crystal & space group & system & functional & remark & smallest-magnitude principal value of the ²⁹Si hyperfine tensor [MHz] & middle principal silicon-29 HFC value by magnitude [MHz] & silicon-29 hyperfine interaction along the principal axis of strongest coupling [MHz] \\
\hline
Si & - & B_i center, charge 0, spin 1/2, about Cs symmetry, nucleus: Si with 4 Si at 2.33 to 2.36 Å, 3.26 Å from the atom with the most spin & HSE & this charge is never the stable one; the isotropic part lacks core polarization & -59.4 & -60.3 & -113 \\
β-Si3N4 & - & C_Si center, charge +1, spin 1/2, about Cs symmetry, nucleus: Si with 4 N at 1.73 Å, 1.73 Å from the atom with the most spin & HSE & the isotropic part lacks core polarization & 31.1 & 31.8 & 33.0 \\
quartz (SiO2) & P3221, no. 154 & V_Si-Li_i complex, charge -2, spin 1/2, about C1 symmetry, nucleus: Si with 4 O at 1.61 to 1.62 Å, 4.21 Å from the atom with the most spin & HSE & HSE06, which gave the structure, may spread the hole too far; the isotropic part lacks core polarization & -2.54 & -2.58 & -4.03 \\
4H-SiC & P63mc & interstitial O, 4H polytype, charge +1, spin 1/2, about Cs symmetry, nucleus: Si with 4 C at 1.81 to 1.87 Å, 1.81 Å from the atom with the most spin, mean of 2 alike & HSE & the isotropic part lacks core polarization & 32.3 & 33.2 & 36.6 \\